Computed values

cubic ZnSe, complex formed by a Zn vacancy and a Se vacancy, charge -2, atom: Se with 3 Zn at 2.38 to 2.39 Å, 2.3 Å from the defect / r2SCAN / Bader charge of Se (ground state) -0.76 e / change in the Bader charge of Se (from the perfect crystal) 0.04 e